Calculated properties

## Pd3TeO6 [R-3]
r²SCAN results
net magnetic moment: 0.00 μB per atom